DFT results

Crystal; Symmetry; System; Method; Result
GaAlSb2; I-42d, no. 122; H interstitial (H_i); the study of a defect (r2SCAN+rVV10, against HSE06's band edges); defect's formation energy in mid-gap, under the growth that favours it 1.58 eV
ZrOSe; P213, no. 198; N-on-O substitution (NO); the study of a defect (r2SCAN+rVV10, against HSE06's band edges); defect's formation energy in mid-gap, under the growth that favours it 0.49 eV
ZnAl2S4; Fd-3m; P on S's site; the study of a defect (r2SCAN, against HSE06's band edges, with one trapped carrier's self-interaction removed); defect's formation energy in mid-gap, under the growth that favours it 1.36 eV
(C2H6)(S12); R-3m; P on S's site; the study of a defect (r2SCAN+rVV10, against HSE06's band edges); defect's formation energy in mid-gap, under the growth that favours it 1.60 eV
Al14P8Te9; P21, no. 4; vanadium-on-Al substitution; the study of a defect (r2SCAN, against HSE06's band edges); defect's formation energy in mid-gap, under the growth that favours it 1.25 eV
BeGeN2; Pmc21; Ga on Ge's site; the study of a defect (r2SCAN, against HSE06's band edges, with one trapped carrier's self-interaction removed); defect's formation energy in mid-gap, under the growth that favours it 0.34 eV
AlSi2C2N; P63mc; interstitial Cu; the study of a defect (r2SCAN, against HSE06's band edges, with one trapped carrier's self-interaction removed); "defect's formation energy in mid-gap, under the growth that favours it 4.71 eV; mid-gap cost of interstitial Cu from its element 4.71 eV"
Pb2O3; P21/c, no. 14; vacancy on the Pb sublattice (VPb); the study of a defect (r2SCAN+rVV10, against HSE06's band edges); defect's formation energy in mid-gap, under the growth that favours it 2.93 eV